| compound | symmetry | system | theory | remark | result |
|---|---|---|---|---|---|
| Ta2VTiSi4 | Pmm2 | +4.5% shear strain between [010] and [001] | WC | - | computed band gap 0.00 eV |
| AlSc5N6 | C2/m | - | PBEsol | doubtful: it includes the strain energy of another functional's geometry | heat of formation -1.90 eV atom⁻¹ |
| NbCu4Li3O8 | C2/m | ε_[001] = +1.2%, uniaxial | PBEsol | - | average DOS within approximately ±0.4 eV of the Fermi level 0.251 states/eV per atom; DOS spin polarization near E_F 2.98 %; largest local spin magnetic moment μ_spin 0.530 Bohr magnetons; E_strain 0.579 meV per atom; uniaxial stress (+ tensile, − compressive) 1.818 GPa |
| CoNaSi2O6 | C2/c | - | PBE+U | - | magnetic moment 0.00 Bohr magnetons per atom |
| VNbC | P3m1 | - | LDA | - | heat of formation -0.46 eV atom⁻¹ |
| MnPTe3 | - | two-dimensional structure, under an in-plane biaxial strain of -1.5% | LDA | doubtful | E_strain 5.316 meV per atom |
| ZrSnSe4 | - | sheet, -1.5% biaxial strain in its plane | HSE06 | - | computed direct gap E_g,dir 1.029 eV |
| AlNbTiC | P-3m1 | biaxially strained by -1.5% in the (0001) plane | PBE | - | average DOS within approximately ±0.2 eV of the Fermi level 0.300 states/eV per atom; E_strain 7.295 meV per atom; avg. in-plane stress (+ = tension) -5.450 GPa |